Within r²SCAN, Y diffusing by the vacancy mechanism in TiSi2 (Cmcm, orthorhombic) (Ti-site substitution plus Ti vacancy, a < c < b cell convention) is found to have a magnetic moment of Y (at the transition state) of 0 μB, a relaxation volume (at the transition state) of 27.0 Å³, a shortest Y-Si distance (at the transition state) of 2.63 Å and a shortest Y-Ti distance (at the transition state) of 3.32 Å.